r2SCAN meta-GGA predicts that BaY2GeN4 (Cmcm) has a max. phonon frequency of 809 cm^-1, a maximum longitudinal phonon frequency at the Gamma point of 809 cm^-1, a mean vibrational frequency of 308 cm^-1, a Debye temperature θD from the average phonon frequency of 591 K, a widest gap in the phonon density of states of 133 cm^-1 and a zero-point energy of 57.3 meV atom⁻¹.